Simulation summary

r2SCAN gives Ta2N in P63/mmc a net magnetic moment of 0.00 μB/atom. r2SCAN+rVV10 predicts that ordered Hg<sub>0.5</sub>Cd<sub>0.5</sub>AsP in #20 has a net magnetic moment of 0.00 μB/atom. HSE06+D3 predicts that stannite Cu<sub>2</sub>CdSnTe<sub>4</sub> has a net magnetic moment of 0.00 μB/atom. r2SCAN gives Sn<sub>3</sub>As<sub>2</sub>Se in #71 a net magnetic moment of 0.00 μB/atom. r2SCAN predicts that CsSrH<sub>3</sub> in #221 has a net magnetic moment of 0.00 μB/atom. PBEsol predicts that Ti<sub>8</sub>O<sub>5</sub>N<sub>3</sub>F<sub>8</sub> in #123 has a net magnetic moment of 0.00 μB/atom. HSEsol gives NaSr<sub>2</sub>Al(CN<sub>2</sub>)<sub>4</sub> in #50 a net magnetic moment of 0.00 μB/atom. r2SCAN gives Ir<sub>2</sub>SnSb in #26 a net magnetic moment of 0.00 μB/atom.